α-cristobalite SiO<sub>2</sub>(101) surface with 4.9 Si-CH<sub>3</sub> groups per nm², N atom (in C2H6N; bonded to 2 C, and to C of the surface) of reacted Sn(NMe2)4 (split into C7H21N3Sn (with CH3 from the slab, with no bond to the surface) and C2H6N (on Si)), adsorption density 0.61 nm⁻² by HSE06 ΔSCF on r²SCAN+rVV10 geometries (remark: not checked against measurements; other products may be lower) => N 1s binding energy shift with respect to N bound to 2 C and one Sn in gas-phase TDMASn 1.47 eV
Mo(110)-(2×1) with 0.5 ML of O in threefold hollow sites, N atom (in C2H6N; bonded to 2 C, and to 2 Mo of the surface) of reacted HfCp(NMe2)3 (split into C9H17HfN2 (on Mo and O) and C2H6N (on Mo)), adsorption density 0.89 nm⁻² by r²SCAN ΔSCF on r²SCAN+rVV10 geometries (remark: not checked against measurements; other products may be lower) => ΔBE(N 1s) vs. N bonded to 2 C and Hf in HfCp(NMe2)3(g) (adsorbate-free surface work function added) 0.72 eV, initial-state part of the N 1s shift (relative to N bonded to 2 C and Hf in gaseous HfCp(NMe2)3, after adding the adsorbate-free surface's work function) 3.08 eV, final-state (screening) part of the N 1s shift (relative to N bonded to 2 C and Hf in gaseous HfCp(NMe2)3, after adding the adsorbate-free surface's work function) -2.36 eV
2H-AlN, point defect W<sub>Al</sub>, charge +3, atom: N with 1 W at 1.88 Å and 3 Al at 2.02 Å, 1.9 Å from the defect by r²SCAN ΔSCF (remark: such values missed their lab check) => N 1s XPS chemical shift relative to the defect-free host 2.97 eV, initial-state contribution to the N 1s core-level shift relative to the perfect crystal 3.49 eV, final-state contribution to the N 1s core-level shift relative to the perfect crystal -0.52 eV
(0001) surface of β-Si<sub>3</sub>N<sub>4</sub> with NH<sub>2</sub> and NH coverages of 6.0 and 6.0 nm⁻², N atom (in CH5GaN; bonded to 2 H and Ga; accepting 2 H bonds from N, donating an H bond to N) of the adsorbed product of the step N-GaMe2* + NH3 → N-GaMe(NH2)* + CH4 (earlier: GaMe3 binds at N-H and loses Me as CH4), adsorption density 0.67 nm⁻² by HSE06 ΔSCF on r²SCAN+rVV10 geometries (remark: not checked against measurements; the product may have lower forms) => N 1s BE shift from N with 3 bonded H neighbors in NH<sub>3</sub> vapor -4.29 eV
amorphous InGaZnO4 with 6.9 OH per nm², N atom (bonded to 2 C and Ta, and to Ga of the surface) of intact adsorbed Ta(NMe2)5, coverage 0.86 per nm² by HSE06 ΔSCF on r²SCAN+rVV10 geometries (remark: not checked against measurements; one small patch, and a learned potential made the glass; the surface is metastable, as it has a lower form; at best metastable, as a reacted form is lower) => core-level N 1s binding-energy shift (relative to N bonded to 2 C and Ta in gaseous Ta(NMe2)5, 1.45, 1.45 and 2.04 Å from its heavy neighbours) 0.21 eV
a-HfO<sub>2</sub> (6.7 OH/nm²), N atom (bonded to 2 C and Si, and to Hf of the surface) of intact adsorbed SiMe3(NMe2), adsorption density 0.84 nm⁻² by r²SCAN ΔSCF on r²SCAN+rVV10 geometries (remark: not checked against measurements; one small patch, and a learned potential made the glass) => ΔBE(N 1s) vs. N bonded to 2 C and 1 Si in Me3SiNMe2(g) -0.27 eV, initial-state term of the nitrogen 1s core-level shift (CLS), taking nitrogen bonded to 2 C and Si in an isolated (CH₃)₃SiN(CH₃)₂ molecule as zero 1.13 eV, final-state contribution to the N 1s core-level shift relative to N bonded to 2 C and Si in gas-phase SiMe3(NMe2) -1.40 eV
clean Cu(111), N atom (in C2H6N; bonded to 2 C, and to 2 Cu of the surface) of the adsorbed product of the step SiMe3* → SiMe2* + Me* (earlier: SiMe3(NMe2) dissociates at its bond to NMe2), adsorption density 1.14 nm⁻² by r²SCAN ΔSCF on r²SCAN+rVV10 geometries (remark: not checked against measurements; the product may have lower forms) => N 1s binding energy plus the adsorbate-free surface's work function, minus the 1s binding energy of N bonded to 2 C and one Si in gas-phase Me3SiNMe2 -1.21 eV, initial-state term of the nitrogen 1s core-level shift (CLS) after adding the adsorbate-free surface's work function, taking nitrogen bonded to 2 C and Si in an isolated (CH₃)₃SiN(CH₃)₂ molecule as zero 1.92 eV, final-state component of the N 1s CLS vs N bonded to 2 C and Si in Me3SiNMe2(g), with the adsorbate-free surface work function Φ added -3.13 eV
Ir(111), with a quarter layer of O in fcc hollows (2×2), N atom (bonded to 2 H and N; donating an H bond to O) of intact adsorbed N2H4, coverage 0.98 per nm² by PBEsol ΔSCF on r²SCAN+rVV10 geometries (remark: not checked against measurements) => work-function-corrected N 1s BE shift (adsorbate-free surface Φ added) relative to N bonded to 2 H and N in gas-phase N<sub>2</sub>H<sub>4</sub> -0.94 eV
OH-terminated m-ZrO<sub>2</sub>(-111) (4.5 bridging OH nm⁻²), N atom (bonded to 2 H and C, and to Zr of the surface; donating an H bond to O) of intact adsorbed aniline, adsorption density 0.75 nm⁻² by HSE06 ΔSCF on r²SCAN+rVV10 geometries (remark: not checked against measurements; a bond of the surface opens) => N 1s photoemission binding-energy shift ΔE<sub>b</sub> from the N site bonded to 2 H and C in an isolated aniline molecule -0.82 eV
sinoite (Si<sub>2</sub>N<sub>2</sub>O), P<sub>Si</sub>–H<sub>i</sub>, charge -2, atom: N with 1 H at 1.08 Å and 2 Si at 1.68 to 1.69 Å, 1.1 Å from the defect by HSE06 ΔSCF on r²SCAN geometries (remark: such values missed their lab check) => N 1s XPS chemical shift relative to the defect-free host -1.92 eV
Si<sub>3</sub>N<sub>4</sub>/Al<sub>0.25</sub>Ga<sub>0.75</sub>N system (polar Al<sub>0.25</sub>Ga<sub>0.75</sub>N orientations), N atom (bonded to 3 Si at 1.73 to 1.86 Å; 3.0 Å from the defect's centre; 3.9 Å into the amorphous Si3N4 from the interface at the N face (000-1) of Al0.25Ga0.75N) at an N vacancy (charge +3; 1.8 Å into the amorphous Si3N4 from the interface at the N face (000-1) of Al0.25Ga0.75N) in a stack by PBEsol ΔSCF on HSE06 geometries (remark: atoms' shifts narrowly missed their lab check; one small model of the interface) => defect-induced shift in the N 1s binding energy of the same atom 1.26 eV, initial-state term of ΔE<sub>B</sub>(N 1s) relative to the same atom in the defect-free model 1.20 eV, final-state component of the N 1s CLS vs. the same atom in the defect-free cell 0.06 eV
amorphous Al2O3 with 7.2 OH per nm², N atom (bonded to 2 C and Si, and to Al of the surface) of intact adsorbed SiH3(NEt2), coverage 0.90 per nm² by HSE06 ΔSCF on r²SCAN+rVV10 geometries (remark: not checked against measurements; one small patch, and a learned potential made the glass; the surface is metastable, as it has a lower form) => core-level N 1s binding-energy shift (relative to N bonded to 2 C and Si in gaseous SiH3(NEt2)) 0.92 eV